Within rev-vdW-DF2, BH2N(C(CH3)(NCH(CH3)2))(CH(CH3)2)* on Cu(111) is found to have a shortest bond from adsorbate B to surface Cu of 2.17 Å, a shortest bond from adsorbate H to surface Cu of 1.77 Å, a shortest bond from adsorbate N to surface Cu of 2.08 Å, a longest B-H bond length within the adsorbate of 1.26 Å, a B-N bond length within the adsorbate of 1.49 Å and a longest N-C bond length within the adsorbate of 1.50 Å.